Computed values

formula  theory  energy from the start [eV]
Si: silicon with 1 As added and 3 Si removed, in charge state −2, structure b84e03  Ours   (PBEsol)  -0.51